Calculated properties

Crystal  Symmetry  Case  Functional  Remark  Electron effective mass [mₑ]  experimental value
trigonal BaLi$_2$S$_2$ (barium lithium sulfide)  #164  -  DFT-PBE  -  0.66  -
Sn2ZrTiO6  P4mm  -  LDA+U  doubtful: it relaxed to a cell whose proportions differ from the given one's by over 8%  0.92  -
rhombohedral TiMg$_2$SiO$_6$  #146  -1.6% (10$\bar{1}$0) biaxial strain  mBJ  doubtful  3.66  -
ScInN2  Pmm2  +1.5% biaxial strain in the (001) plane  SCAN  -  0.20  -
trigonal ordered Cs$_{0.5}$Li$_{1.5}$S  #164  +1% (0001) biaxial strain  DFT-PBE  -  0.44  -
sinoite (Si$_2$N$_2$O)  -  +0.5% (001) biaxial strain  DFT-PBE  -  0.45  -
orthorhombic InGaAlN$_3$ (indium gallium aluminum nitride)  #44  -  DFT-PBEsol  -  0.15  -
rhombohedral B$_4$N$_3$P  #166  +1.5% shear, axes [1$\bar{1}$00] and [11$\bar{2}$0]  r2SCAN+D3(BJ)  -  0.70  -
WMoSe4  -  sheet, +1.6% biaxial strain in its plane  optB86b-vdW  -  0.41  -
tetragonal ordered GaP$_{0.4}$As$_{0.6}$  #119  under uniaxial strain of +1% in the [100] direction, other dimensions fixed  vdW-DF-C09  -  0.04  -
trigonal ordered MoSe$_{1.5}$Te$_{0.5}$  #156  -  PBE+D3(BJ)  -  0.52  -
tetragonal LaLuAl$_2$O$_6$ (lanthanum lutetium aluminum oxide)  #121  +1.2% (100) biaxial strain  DFT-PBEsol  -  0.72  -
FeCl$_3$ (iron chloride)  -  2D slab  DFT (LDA)  doubtful  1.26  -
AuAlO2  R-3m  -  PBEsol+U+D3  -  0.53  -
tetragonal ZrHfGe$_2$O$_8$  #119  -  DFT-r2SCAN  -  0.52  -
tetragonal SrSnTi$_2$O$_6$ (strontium tin titanium oxide)  #123  at a pressure of 4 GPa  DFT-PBE  -  0.61  -
rhombohedral Li$_2$TaNbO$_6$ (lithium tantalum niobium oxide)  #146  -  DFT-PBE  doubtful  1.43  -
rhombohedral Zr$_3$Sn$_3$N$_8$ (zirconium tin nitride)  #146  -  TASK  -  0.34  -
tetragonal Ba$_2$PbHf$_3$O$_9$ (barium lead hafnium oxide)  #123  -  DFT-PBE  -  0.91  -
orthorhombic BaTiO$_3$ (barium titanium oxide)  #38  +1.5% [100] uniaxial strain  DFT (LDA)  -  0.80  BaTiO3 (P4mm): electron mass = 6.5 m_e (n-type)
rhombohedral Sc$_2$InGaO$_6$ (scandium indium gallium oxide)  #146  -1.5% (0001) biaxial strain  DFT-PBE  -  0.51  -
hexagonal MoSeS  #187  +1.5% (0001) biaxial strain  GFN1-xTB (tight binding)  doubtful: it relaxed to a cell whose proportions differ from the given one's by over 8%  1.08  -
monoclinic Cd$_4$HfSnO$_8$ (cadmium hafnium tin oxide)  #10  -  DFT-PBE  -  0.18  -
orthorhombic Mg$_3$Zn$_4$O$_7$ (magnesium zinc oxide)  #44  +0.75% shear, axes [010] and [100]  DFT-PBEsol  -  0.25  -
tetragonal ordered Sn$_{0.5}$Si$_{0.5}$O$_2$  #109  +2.4% (001) biaxial strain  r2SCAN+rVV10  -  0.29  -
monoclinic GaSe (gallium selenide)  #12  -  optB88-vdW  -  0.25  GaSe (phase not stated): electron mass = 1.6 m_e (along c, indirect-gap conduction band minimum)
orthorhombic PbCsBr$_3$  -  under uniaxial strain of +2% in the [100] direction, other dimensions fixed  DFT-PBEsol  doubtful: the result may have an error that comes from the set-up or the analysis  0.61  -
trigonal Al$_3$GaB$_2$N$_6$  #156  -  DFT-PBE  -  0.41  -
cubic TlBr (thallium bromide)  #221  at the lattice parameters of TlCl  DFT-PBEsol  doubtful  0.25  unstrained TlBr (cubic, Pm-3m): electron mass = 0.5 m_e (polaron)
LaScO3  P2/m  -  DFT-PBE  -  1.26  -
MgTiS3  P4mm  -  r2SCAN+D3(BJ)  doubtful  0.55  -
rhombohedral MgPbSSe  #160  -  DFT-PBE  -  0.38  -